compound & case & functional & remark & mean distance between vanadium and its coordinating neighbours [Å] & V effective coordination number & mean distance between titanium and its coordinating neighbours [Å] & Ti effective coordination number & mean distance between lithium and its coordinating neighbours [Å] & Li effective coordination number \\
\hline
α-PbO2-type TiO2 with 3 V for Ti and 1 Li for Ti in 16 formula units & lowest arrangement found, stress-free, space group P1 & r²SCAN+rVV10 & not checked against measurements; the α-PbO2-type cell's phonons weren't tested & 1.780 & 4.2 & 1.933 & 5.4 & 2.071 & 5.8 \\